| Crystal | System | Functional | Remark | Isotropic component of the aluminum-27 hyperfine interaction [MHz] | ²⁷Al dipolar hyperfine coupling b (A∥ = a_iso + 2b) [MHz] |
|---|---|---|---|---|---|
| wurtzite aluminum nitride | O on the N site paired with O on the N site, charge -1, spin 1/2, about C1 symmetry, nucleus: Al with 4 N at 1.85 to 1.90 Å, 5.32 Å from the atom with the most spin | r²SCAN on HSE06 geometries | this charge is never the stable one; the isotropic part lacks core polarization | 29.2 | 1.44 |